Calculations on LiLaScCd in F-43m with DFT-PBEsol (remark: without LO-TO splitting) yield a highest phonon wavenumber at q = 0 (without LO–TO splitting) of 281 cm^-1.
With PET-OMat-S (machine-learned potential), we obtain for MgScCu3Ag in R3m a polycrystalline transverse sound velocity of 2.446 km s⁻¹ and a Debye characteristic temperature from elastic data of 324.5 K.
Calculations on ZrO2 (zirconium(IV) oxide) in Pca21 with DFT-PBEsol yield a static dielectric constant of 26.2. When ZrO2 (phase not stated) is measured, the static permittivity is 25.
Calculations on InSnCu4 in F-43m (in the InNbCu4 lattice) with DFT (r2SCAN) yield an avg. NN distance rNN of 2.602 Å and a mean bond length between the Sn site and its 16 nearest neighbours of 2.919 Å.